Calculated properties

formula  symmetry  functional  result
Cm$_{2}$O$_{2}$S  P$\bar{3}$m1, #164  r2SCAN meta-GGA  total magnetic moment 0.00 μB per formula unit
Ra$_{2}$ScCmO$_{6}$  Fm$\bar{3}$m, #225  r2SCAN meta-GGA  total magnetic moment 5 μB per formula unit; magnetisation μ$_{0M}$ 0.37 T; spin polarisation P(E$_{F}$) 100 %
NaSr2CmTi4O12  P-42m  r2SCAN meta-GGA  total magnetic moment 7 μB per formula unit; magnetisation μ$_{0M}$ 0.35 T
CmI$_{2}$Cl  C2/m, #12  r²SCAN+rVV10  total magnetic moment 0.00 μB per formula unit